DFT results

When interstitial Sc in diamond cubic Si (space group Fd-3m) (charge +1, spin 1, about C3v symmetry, nucleus: Si with 4 Si at 2.34 to 2.45 Å and 1 Sc at 2.82 Å, 2.82 Å from the atom with the most spin, mean of 3 alike) is calculated with HSE06 (remark: the ground state is unsure; the isotropic part lacks core polarization), the principal ²⁹Si hyperfine value (smallest in size) is 1.94 MHz, the principal ²⁹Si hyperfine value (middle in size) is 3.01 MHz and the principal ²⁹Si hyperfine value (largest in size) is -11.7 MHz.
We ran r²SCAN-D4//PBE0-D3(BJ) on the gas-phase reaction Sc(allyl)3 → Sc(allyl)2 + allyl (remark: not checked against measurements) and found that its bond dissociation enthalpy at 298 K is 272.9 kJ/mol.
We ran DD-RSH-CAM on platinum incorporated on the silicon sublattice (PtSi) in zincblende GeSi (remark: unreliable, as a larger cell changes the relaxation energy greatly) and found that its mean phonon energy (hole capture at charge -1) is 30 meV.
When a free-standing (011) film of 16 cation layers cut from polar orthorhombic (Pca21) HfO2 (polar axis c, bare, faces named by its polarization as cut) is calculated with r²SCAN+rVV10 (remark: not checked against measurements; the film left that phase as it relaxed, and what it became depends on the search; the phase may yet survive in DFT; a lower form may have been missed), the excess stress per face along the cell's 5.22 Å edge (positive if tensile) is -9.15 N/m, the excess stress per face perpendicular to the cell's 5.22 Å edge (positive if tensile) is 15.71 N/m and the magnitude of the shear excess stress per face along the cell's 5.22 Å edge is 0.02 N/m.
When Zn on Y's site in YAl3N4 (space group Cm) (an ordered alloy) is calculated with r2SCAN (remark: this charge state isn't settled), the distance from the Zn atom to its nearest neighbour, N (charge +2) is 1.89 Å and the displacement of the Zn atom from the lattice site (charge +2) is 0.54 Å.
When the reaction Ta(CH3)F4* → TaF4* + CH3* on Al-terminated Al3Ta(110) is calculated with RPBE//rev-vdW-DF2 (remark: this method puts whole depositions too far uphill), the reaction energy (each species adsorbed separately) is -0.34 eV.
We ran HSE06 on r²SCAN geometries on a Zn atom (bonded to 4 O at 1.94 to 2.02 Å) (the higher in coupling of 2 such) in amorphous oxide with a metal composition of In:Ga:Zn = 1:3:6 (no defects, quench #3) (remark: such values missed their lab check; a learned potential made the glass) and found that its quadrupole coupling C_Q of ⁶⁷Zn is -16.7 MHz.
When the gas-phase electron–AlH2(SiH3) collision process yielding the AlH(SiH3)⁺ fragment ion, a neutral H atom and 2 free electrons is calculated with CCSD(T)//ωB97X-D3(BJ) (remark: not checked against measurements), the thermochemical threshold energy at 0 K is 10.12 eV.
We ran a collision-limit estimate on CCSD(T)//PBE0-D3(BJ) on the gas-phase reaction Ti(C5Me5)(NH2)3 → Ti(C5Me5)(NH2)2 + NH2 (remark: not checked against measurements) and found that its log10 of an upper bound on the high-pressure rate constant in s⁻¹ (200 °C) is -17.9, its log10 of an upper bound on the high-pressure rate constant in s⁻¹ (300 °C) is -11.6 and its log10 of an upper bound on the high-pressure rate constant in s⁻¹ (400 °C) is -7.1.
We ran r²SCAN+rVV10//rev-vdW-DF2 on the reaction MoO(NH)(OH)Cl2* → MoO(NH)(OH)Cl* + Cl* on Mo/N-terminated β-Mo2N(001) (remark: this method puts whole depositions too far uphill) and found that its reaction energy (each species adsorbed separately) is -0.90 eV.
When a Zn atom (bonded to 4 O; 2.80 Å from the defect) at an O vacancy holding two H (charge +2; as one H on metal and a hydroxyl; the missing O was bonded to 2 Ga and 1 Zn; nearest metals Ga at 1.4 Å, Zn at 1.9 Å, Ga at 2.3 Å, Zn at 3.6 Å and Zn at 3.6 Å) in amorphous oxide of Ga and Zn in the atomic ratio 1:5 is calculated with r2SCAN (remark: such values missed their lab check; a learned potential made the glass; includes a lasting rearrangement of the glass), the quadrupole coupling C_Q of ⁶⁷Zn is -16.4 MHz and the field-gradient asymmetry η is 0.70.
When the gas-phase reaction CH3CH(CH3)CHC(CH3)CH3 → Hdmpd + H2 (Hdmpd: 2,4-dimethyl-1,3-pentadiene) is calculated with transition-state theory on ωB97M(2)//PBE0-D3(BJ) with Lindemann falloff (remark: the same calculation in ωB97M-V missed its lab check on main-group rates), the log10 of the rate constant in s⁻¹ (300 °C, in 100 Pa of N2) is -12.5.
We ran LAK on r²SCAN geometries on the nearest metal to an H on metal at an O vacancy holding one H (charge +1) in amorphous In-Ga-Zn oxide (In:Ga:Zn = 4:1:1) (remark: such values missed their lab check, which had only other elements; a learned potential made the glass; some sites include a lasting rearrangement of the glass) and found that its size of the quadrupole coupling C_Q of ¹¹⁵In (mean over 8 sites where that is In) is 236 MHz, its size of the quadrupole coupling C_Q of ¹¹⁵In (lowest of 8 sites where that is In) is 66 MHz, its size of the quadrupole coupling C_Q of ¹¹⁵In (highest of 8 sites where that is In) is 385 MHz, its scatter (1σ) of the size of the quadrupole coupling C_Q of ¹¹⁵In (over 8 sites where that is In) is 108 MHz, its size of the quadrupole coupling C_Q of ¹¹⁵In (mean over the 5 sites where it's bonded to 4 O and 1 H) is 286 MHz and its size of the quadrupole coupling C_Q of ¹¹⁵In (mean over the 3 sites where it's bonded to 5 O and 1 H) is 155 MHz.
We ran LAK on r²SCAN geometries on a Ga atom (bonded to 4 O at 1.80 to 1.86 Å) (the lower in coupling of 2 such) in amorphous oxide of Ga and Zn in the atomic ratio 1:1 (no defects, quench #1) (remark: such values missed their lab check; a learned potential made the glass) and found that its quadrupole coupling C_Q of ⁷¹Ga is -18.0 MHz.
We ran PBEsol ΔSCF on r²SCAN+rVV10 geometries on an F atom (bonded to Si of the surface) of reacted NF3 (split into N (on Si and Ti), F (on Si) and 2 × F (on Ti)) on bare C54-TiSi2(001) (coverage 0.64 per nm²) (remark: its lab check passed, but had no case like this; the thin slab distorts; the surface is metastable, as it has a lower form; other products may be lower) and found that its core-level F 1s binding energy (from the Fermi level, calibrated to one measured line) is 685.43 eV.
We ran LAK on r²SCAN geometries on a Ga atom (bonded to 4 O; 2.72 Å from the defect) at interstitial H (charge -1; as H on metal; nearest metals Ga at 1.8 Å, Zn at 1.8 Å, Zn at 2.0 Å, Ga at 2.7 Å and In at 3.5 Å) in amorphous InGaZnO4 (cooled at 270 K/ps) (remark: such values missed their lab check; a learned potential made the glass; usually not the lowest form at this charge) and found that its quadrupole coupling C_Q of ⁷¹Ga is 22.7 MHz.
We ran r2SCAN on chlorine incorporated on the arsenic sublattice (ClAs) in cubic boron monoarsenide (remark: the spin is unsure) and found that its unpaired electrons (charge +2) is 0.0, its unpaired electrons (charge +1) is 1 and its local moment on the Cl atom (charge +1, in its PAW sphere) is 0.05 μB.
When the reaction O-AlCl2* + OH → O-AlCl(OH)* + Cl (ligand's substitution by a radical; following O-H* + AlCl3 → O-AlCl2* + HCl; the grafted Al is bonded to one O and one OH of the surface) on α-cristobalite SiO2(101) slab with 4.9 single Si–OH groups per square nanometer of surface (1.63 nm² supercell) is calculated with r²SCAN+rVV10 (remark: not checked against measurements; an electron probably moves on adsorption; the surface has already gained unpaired spins), the activation barrier (from the adsorbed state) is 0.22 eV and the overall barrier (largest rise from any state to a later one, desorption included) is 0.55 eV.
We ran r2SCAN on a Ga vacancy near the interface of Al2O3 on GaN(0001) (4.2 Å into the GaN from interface 2, the N face, (000-1), of GaN against Al2O3, at a site bonded to 4 N) (remark: one site in one model; a broken-symmetry spin state; the same calculation in HSE06 missed its lab check) and found that its effective correlation energy U (charge 0) is 0.91 eV.
We ran ωB97M(2) with measured sublimation enthalpies on the reaction RuF5(g) + 5/2 H2(g) → Ru(s) + 5 HF(g) (remark: the same calculation in ωB97M-V missed its lab check) and found that its reaction enthalpy at 298 K is -5.56 eV.
We ran LC-ωPBE-D3(BJ)/SMD//B3LYP-D4 on the aqueous cleavage of the Si-H bond of Si(SiH3)(CH3)(OH)-H (a cluster model of silicon with carbon) by OH⁻ (explicit solvation by 3 further H2O, 1 mol dm⁻³ etchant, by an associative mechanism) (remark: this method missed its lab check; the change with temperature is unreliable) and found that its log10 of the Eyring rate per bond in s⁻¹ (80 °C, 1 mol/L of etchant) is 2.9.
We ran PBEsol (partly with r²SCAN force constants) + T-matrix and Boltzmann transport on manganese in an interstitial position (Mn_i) in wurtzite aluminium nitride (space group #186) (charge state +1, free-carrier scattering neglected, directionally averaged) (remark: the same calculation in r2SCAN missed its lab check on dopants that give free carriers; the defect's scattering is probably a little low) and found that its threshold defect concentration (lowering the lattice thermal conductivity at 300 K by 10%) is 1e+19 cm⁻³ and its threshold defect concentration (lowering the lattice thermal conductivity at 300 K by 50%) is 1.2e+20 cm⁻³.
When monoclinic P21/c Hf0.5Zr0.5O2 with 6.25% cation-site Cr doping and 1.56% of O sites vacant for charge compensation (fully relaxed, single Hf15Zr15Cr2O63 SQS) is calculated with r²SCAN+rVV10, the mean Born effective charge of Cr is 3.38 e, the mean Born effective charge of Hf is 5.16 e, the mean Born effective charge of Zr is 5.24 e and the mean Born effective charge of O is -2.58 e.
We ran harmonic transition-state theory on r²SCAN+rVV10//rev-vdW-DF2 on the elementary step W(CH3)6(ads) + H(ads) → W(CH3)5(ads) + CH4(ads) on tetragonal WSi2(112) with Si termination (remark: the same calculation in rev-vdW-DF2 missed its lab check on barriers) and found that its log10 of the forward rate constant in s⁻¹ (200 °C, per site at unit coverages) is 0.7, its log10 of the forward rate constant in s⁻¹ (300 °C, per site at unit coverages) is 2.7, its log10 of the forward rate constant in s⁻¹ (400 °C, per site at unit coverages) is 4.0 and its log10 of the backward rate constant in s⁻¹ (300 °C, per site at unit coverages) is -8.2.
When an O atom (bonded to 2 Ga and 1 Zn; 2.49 Å from the defect) at an O vacancy holding two H (charge 0; as two H on metals; the missing O was bonded to 2 In, 1 Ga and 1 Zn; nearest metals Zn at 1.9 Å, Ga at 2.1 Å, In at 2.5 Å, In at 3.1 Å and In at 3.6 Å) in amorphous In-Ga-Zn oxide (In:Ga:Zn = 3:2:1) is calculated with HSE06 on r²SCAN geometries (remark: such values missed their lab check; a learned potential made the glass), the quadrupole coupling C_Q of ¹⁷O is 4.08 MHz.
We ran HSE06 on r²SCAN geometries on an additional Al atom in phosphosilicate glass (PSG) containing one P atom for every eight Si atoms (q = 0, mean over supercells) (remark: not checked against measurements; the glass is a bond-switching model; a saddle is unconfirmed; charge or spin leaves the guest in some cells; a lower path may be missing) and found that its barrier to migrate 10 Å from its lowest site is 6.17 eV.
We ran r2SCAN on the Σ11 (110) twist grain boundary in bcc Ta (remark: not checked against measurements) and found that its work of separation to the crystal's plain, relaxed faces is 4.43 J/m² and its work of cleaving the perfect crystal on the boundary's planes is 5.14 J/m².
When the recoil ejection of Mo from the surface of clean Mo(110) (kick along the outward normal to the Mo atom, which has 10 Mo-Mo bonds to the surface and is outermost, 0.84 nm² cell at 0 K) is calculated with RPBE on r²SCAN geometries (remark: the same calculation in r2SCAN missed its lab check on differences between elements' cohesive energies), the frozen-atom removal energy (to take neutral Mo far away with every atom frozen) is 7.08 eV.
When the gas-phase reaction HfF4 → HfF3 + F is calculated with PBE0-D3(BJ) (remark: not checked against measurements), the bond dissociation enthalpy at 298 K is 648.9 kJ/mol and the reaction entropy at 298 K and 1 bar is 149 J/(mol K).
We ran HSE06 on magnesium- and molybdenum-codoped wurtzite AlN, with 6.25% and 2.08% of cation sites occupied, respectively (zero pressure, one Al44Mg3MoN48 SQS, single-domain state) (remark: not checked against measurements) and found that its piezoelectric constant e33 is 1.64 C/m², its piezoelectric constant e31 is -0.61 C/m², its piezoelectric constant e15 is -0.30 C/m² and its piezoelectric constant e31,f of a clamped film is -1.15 C/m².
We ran harmonic transition-state theory on RPBE//rev-vdW-DF2 on the reaction HCl* + O* → OH* + Cl* on Al-terminated RuAl(100) and found that its log10 of the forward rate constant in s⁻¹ (200 °C, per site at unit coverages) is 11.6, its log10 of the forward rate constant in s⁻¹ (300 °C, per site at unit coverages) is 11.9, its log10 of the forward rate constant in s⁻¹ (400 °C, per site at unit coverages) is 12.1 and its log10 of the backward rate constant in s⁻¹ (300 °C, per site at unit coverages) is -2.9.
When tungsten in an interstitial position (W_i) in nickel disilicide (space group #225) is calculated with r2SCAN (remark: not checked against measurements; the real crystal may never be dilute in its defects), the formation energy relative to that of W's most stable site (extreme Ni-rich limit, where a native defect costs no energy) is 0.02 eV, the formation energy relative to that of W's most stable site (extreme Si-rich limit, where a native defect costs no energy) is 1.52 eV and the formation energy relative to that of W's most stable site (chemical potentials midway between their two extremes) is 0.77 eV.